{"formula": "CaZrO3", "sg": "No. 99", "case": "on the lattice of PbZrO3", "xc": "GW (G0W0 from PBE)", "calculated Eg [eV]": 4.9}
{"formula": "LaYLu2O6", "sg": "No. 123", "xc": "r2SCAN", "mh* (harmonic average over directions) [mₑ]": 0.907}
{"formula": "ordered Hf0.25Zr0.25Ti0.5O2", "sg": "No. 21", "case": "+3.6% uniaxial strain along [001]", "xc": "MACE-MPA-0 (machine-learned potential)", "volume [Å³ per atom]": 13}
{"formula": "Pd3Cu3Sn2", "sg": "No. 166", "xc": "PW91", "D(E) averaged from about 0.2 eV below to about 0.2 eV above EF [states/eV per atom]": 0.337}